crystal & symmetry & case & theory & remark & result \\
\hline
V$_{9}$Mo$_{2}$ & C2/m, No. 12 & - & r2SCAN meta-GGA & - & B 198 GPa \\
V$_{5}$NiPt$_{4}$ & P4/mmm, No. 123 & - & r2SCAN meta-GGA & - & resistivity × MFP, worst axis 14.2 ×10⁻¹⁶ Ω m²; degree of spin polarization of the current 5 % \\
Dion–Jacobson layered perovskite CsBiNb2O7 & - & - & r2SCAN meta-GGA & - & density-of-states mass of conduction electrons 2.4 mₑ; conduction-band effective DOS at room temperature 9.5e+19 per cm³; energy distance from the lowest conduction band to the next 0.00 eV; valence-band hole effective mass 7.2 mₑ; hole DOS mass m$_{dh}$ 10 mₑ; N$_{V}$ (300 K) 8.3e+20 per cm³ \\
RbAg$_{3}$S$_{2}$ & C2/m, No. 12 & - & r2SCAN meta-GGA & - & energy separation between the two highest valence bands 0.01 eV \\
SmIrSi$_{3}$ & I4mm, No. 107 & - & r2SCAN meta-GGA & - & imaginary part of the interband dielectric function at 3 eV 18; imaginary part of the interband dielectric function at 5 eV 8.4 \\
La3Al2Sn4 & C2/m & - & r2SCAN meta-GGA & - & resistivity × MFP, worst axis 28.8 ×10⁻¹⁶ Ω m² \\
La$_{3}$InS$_{6}$ & P2$_{1}$2$_{1}$2, No. 18 & - & r2SCAN shifted to the HSE06 gap & - & n$_{a}$(589 nm) 2.79; refractive index at 589 nm for light polarized along b 2.87; refractive index at 589 nm for light polarized along c 2.79 \\
Sr$_{3}$AsP$_{2}$ & P$\bar{6}$2m, No. 189 & - & r2SCAN+rVV10 & - & shear modulus G 27.9 GPa; Young modulus 70.0 GPa; Poisson's ratio 0.25; volumetric mass density 3.81 g/cm^3; B 47.5 GPa; universal elastic anisotropy (A$_{U}$) 0.04 \\
Ag2ZnSnCl6 & R3 & - & r2SCAN meta-GGA & - & NN Zn–Cl separation 2.42 Å; NN Ag–Cl separation 2.65 Å; NN Sn–Cl separation 2.76 Å \\
Ba2(NO3)(OH)3 & P-62m & - & r2SCAN meta-GGA & - & hole eff. mass (ab plane) 2.5 mₑ; hole effective mass along the c axis 1.1 mₑ \\
K$_{2}$CaCdSb$_{2}$ & P$\bar{4}$m2, No. 115 & - & r2SCAN+rVV10 & - & number of 5p electrons per antimony atom in filled states 4.7; occupied Sb 5p band center relative to the valence band maximum -0.98 eV \\
Ta$_{5}$W$_{4}$Ru & P4/mmm, No. 123 & - & r2SCAN meta-GGA & - & DOS at E$_{F}$ with SOC 0.46 per eV per atom; E$_{coh}$ (SOC) 7.61 eV atom⁻¹ \\
FeV$_{2}$Se$_{4}$ & Cm, No. 8 & - & r2SCAN meta-GGA & - & number of 3d electrons per iron atom in filled states 6.3; occupied Fe 3d band center relative to the valence band maximum -3.75 eV; number of 3d electrons per vanadium atom in filled states 3.8; occupied V 3d band center relative to the valence band maximum -1.76 eV; number of 4p electrons per selenium atom in filled states 4.7; occupied Se 4p band center relative to the valence band maximum -3.34 eV \\
Ba$_{3}$SrTa$_{2}$O$_{9}$ & P$\bar{3}$m1, No. 164 & - & r2SCAN meta-GGA & - & ab-plane effective electron mass 0.86 mₑ; m$_{e}$* along c 1.0 mₑ \\
Y$_{2}$Ga$_{3}$ & Fdd2, No. 43 & - & r2SCAN meta-GGA & - & unscreened Drude plasma frequency ħω_p 2.86 eV; smallest principal value of unscreened ħω_p 2.16 eV; lowest plasmon energy ħω_pl 13.96 eV; −ε′/ε″ (633 nm) 0.05; solar absorptance α$_{s}$ (opaque) 43 %; visible light transmittance of a 10 nm film 24 % \\
Sc$_{2}$As & Pnma, No. 62 & - & r2SCAN meta-GGA & - & electronic density of states at the Fermi level N(E$_{F}$) 0.52 per eV per atom \\
La$_{2}$MgCoZn & P4/mmm, No. 123 & - & r2SCAN meta-GGA & - & volume per atom 26.2 Å³/atom \\
La3Co4Si4 & I-43m & - & r2SCAN meta-GGA & - & 11 component of the elastic stiffness tensor in Voigt notation 206 GPa; 12 component of the elastic stiffness tensor in Voigt notation 53.5 GPa; 44 component of the elastic stiffness tensor in Voigt notation 57.7 GPa \\
BaMgGe & P4/nmm & - & r2SCAN meta-GGA & - & average partial charge on barium by Bader partitioning 1.14 e; average partial charge on magnesium by Bader partitioning 1.47 e; average partial charge on germanium by Bader partitioning -2.61 e \\
Mn(AsF$_{6}$)$_{2}$ & P$\bar{1}$, No. 2 & - & r2SCAN+U+rVV10 & - & 44 component of the elastic stiffness tensor in Voigt notation 18.1 GPa; 55 component of the elastic stiffness tensor in Voigt notation 17.8 GPa; 66 component of the elastic stiffness tensor in Voigt notation 13.2 GPa; 14 component of the elastic stiffness tensor in Voigt notation -4.8 GPa; 15 component of the elastic stiffness tensor in Voigt notation -1.4 GPa; 16 component of the elastic stiffness tensor in Voigt notation -1.6 GPa \\
MnGa$_{2}$TeO$_{8}$ & Cmmm, No. 65 & - & r2SCAN + SOC & - & magnetocrystalline anisotropy constant 0.13 MJ/m³; magnetocrystalline anisotropy (MCA) 0.10 meV per magnetic atom \\
C$_{16}$H$_{15}$Cl$_{2}$NO$_{2}$S & P$\bar{1}$, No. 2 & - & r2SCAN+rVV10 & - & hole eff. mass (24° from [111]) 39 mₑ \\
Sc$_{6}$Cu$_{5}$Au & Cmmm, No. 65 & - & r2SCAN meta-GGA & - & optical reflectivity R at 450 nm 28 %; optical reflectivity R at 550 nm 37 %; optical reflectivity R at 633 nm 48 %; optical reflectivity R at 650 nm 50 % \\
BaRuF6 & P-1 & - & r2SCAN meta-GGA & - & density-of-states mass of conduction electrons 3.4 mₑ; conduction-band effective DOS at room temperature 1.6e+20 per cm³; energy offset of the next same-spin conduction band 0.08 eV; separation between E$_{c}$↑ and E$_{c}$↓ 1.87 eV; valence-band hole effective mass 26 mₑ; hole DOS mass m$_{dh}$ 16 mₑ \\
ordered In$_{0.875}$Al$_{0.125}$ & Fm$\bar{3}$m, No. 225 & - & r2SCAN meta-GGA & - & In 5s contribution to N(E$_{F}$) in states per eV per In atom 0.15; In 5p contribution to N(E$_{F}$) in states per eV per In atom 0.32; Al 3p contribution to N(E$_{F}$) in states per eV per Al atom 0.36 \\
Zr$_{2}$Ni$_{4}$GaSb & P$\bar{3}$m1, No. 164 & - & r2SCAN meta-GGA & - & formation energy -0.60 eV atom⁻¹ \\
La2 N6 Re2 Th1 & I4/mmm & - & r2SCAN meta-GGA & - & theoretical band gap 0.00 eV \\
La$_{2}$Au$_{2}$Al$_{3}$ & C2/m, No. 12 & - & r2SCAN meta-GGA & - & volume per atom 22.2 Å³/atom \\
RbDy2Cl7 & Pnma & - & r2SCAN+rVV10 & 4f levels left out & theoretical minimum direct band gap 4.94 eV \\
Sc$_{4}$Ni$_{2}$PtCu & R$\bar{3}$m, No. 166 & - & r2SCAN meta-GGA & - & unscreened Drude plasma frequency ħω_p 4.58 eV; smallest principal value of unscreened ħω_p 4.49 eV; lowest plasmon energy ħω_pl 13.11 eV; −ε′/ε″ (633 nm) 0.32; solar absorptance α$_{s}$ (opaque) 40 %; visible light transmittance of a 10 nm film 47 % \\
Zr6NbRh2 & C2/m & - & r2SCAN meta-GGA & metallic, and in good metals electrons carry most of the heat & bulk modulus divided by modulus of rigidity 3.07; longitudinal wave velocity 4.67 km/s; speed of sound (transverse waves) 2.22 km/s; average speed of sound 2.50 km/s; θ$_{D}$ 274 K; lower limit of lattice thermal conductivity 0.69 W/m-K \\
Cs$_{2}$OsBr$_{2}$Cl$_{4}$ & I4/mmm, No. 139 & 189Os Mössbauer parameters & r2SCAN+rVV10 & - & Os isomer shift relative to a ¹⁸⁹Ir source 0.99 mm/s \\